DFT results

* Zr2SbI2 (P-3m1): DFT-PBE magnetic moment per atom 0.00 μ_B/atom
* AlZnSbSe (Pmm2): r2SCAN+rVV10 magnetic moment per atom 0.00 μ_B/atom
* MgCa3 (Pm-3m): r2SCAN+rVV10 magnetic moment per atom 0.00 μ_B/atom
* potassium germanium bromide (KGeBr3) (Cc): r2SCAN+rVV10 magnetic moment per atom 0.00 μ_B/atom